Simulation summary

## Al5Ga2As7 [R3m], neutral Al antisite on the Ga site (site 1 of 2), 42-atom cell
HSE06 results
calculated widest DOS gap near the Fermi level E_F: 1.965 eV
calculated HOMO-LUMO gap: 1.965 eV

## Al3Ti [I4/mmm], Mg-on-Ti substitution (site 1 of 2), 25% Mg
vdW-DF-cx results
density of states within about 0.4 eV of the Fermi energy: 0.440 states/eV per atom

## TlFeBr3 [Pnma], (010) surface, 7.6 Å film
HISS results
E_vac − E_CBM: 2.8 eV

## Al2Ir3Mn [P4/mmm], neutral Al vacancy defect, 24-atom cell
LDA results
density of states within about 0.4 eV of the Fermi energy: 0.546 states/eV per atom
spin polarization near E_F: -2.57 %
cell spin magnetic moment: 0.448 Bohr magnetons
highest spin magnetic moment among all atomic sites: 3.343 Bohr magnetons

## Re3SnS4Te4 [R3m], neutral S vacancy (next to 2 Re), 24-atom cell
HSE06 results
density of states within about 0.4 eV of the Fermi energy: 0.307 states/eV per atom

## (110) BiSn2Sr2 surface [Cmmm], 4.4 Å film
HSE06 results
calculated band gap: 0.0 eV

## Ba2LaFeO6 [Fm-3m]
MACE-MPA-0 (machine-learned potential) results
remark: not the ground state
V/N: 15 A^3/atom

## AlCuNi2 [I-4m2]
EAM (force field) results
bulk modulus: 78 GPa